At the r2SCAN level, Ag at the Zn position adjacent to Na at the Zn position in zincite (zinc oxide) (charge 0, Cs symmetry, atom: the defect's Na, with 4 O as neighbours) (remark: a nearby empty level may soften the modes too much) shows a single-atom (Einstein) wavenumber (stiffest axis, with all other atoms held) of 284 cm-1, a single-atom (Einstein) wavenumber (middle axis, with all other atoms held) of 279 cm-1 and a single-atom (Einstein) wavenumber (softest axis, with all other atoms held) of 265 cm-1.

According to HSE06, the V_Ga(H)_2 defect near the interface of an Al₂SiO₅ overlayer on GaN(0001) (3.5 Å into the GaN from interface 1, the Ga face, (0001), of GaN against Al2SiO5) (remark: one site in one model) has a net spin moment (charge state +2) of 1 μB and a largest Hirshfeld spin of one atom, on N (charge state +2) of 0.42 μB.

According to LAK on r2SCAN geometries, an H atom (neighbours Ga at 1.65 Å (which has 4 O), In at 2.29 Å (5 O); nearest O at 2.63 and 2.63 Å) at an O vacancy holding one H (charge 0; as H on metal; the missing O was bonded to 2 In and 2 Ga; nearest metals Ga at 2.0 Å, Ga at 2.0 Å, In at 2.5 Å, In at 2.5 Å and In at 3.5 Å) in In-Ga-Zn oxide (amorphous, 2:3:1 metal atomic ratio) (remark: not checked against measurements; a learned potential made the glass; this form is never the stable one in HSE06) has an isotropic ¹H hyperfine coupling of 92 MHz, a principal ¹H hyperfine value (smallest in size) of 85.0 MHz, a principal ¹H hyperfine value (middle in size) of 87.0 MHz and a principal ¹H hyperfine value (largest in size) of 103 MHz.

At the HSE06 on r2SCAN geometries level, an O atom (bonded to 1 Ga and 3 Zn; 3.18 Å from the defect) at an O vacancy with one H 4.2 Å away (charge -1; as H on metal; the missing O was bonded to 1 In and 3 Zn; the metals nearest to the vacant site are Ga at 1.5 Å, In at 1.8 Å, Zn at 2.5 Å, Zn at 2.6 Å and Zn at 3.3 Å) in In-Ga-Zn oxide (amorphous, 1:1:4 metal atomic ratio) (remark: such values missed their lab check; a learned potential made the glass; metals trap two of the electrons, and in HSE06 such forms are almost never as stable as charge +1) shows a quadrupole coupling C_Q of ¹⁷O of -2.68 MHz.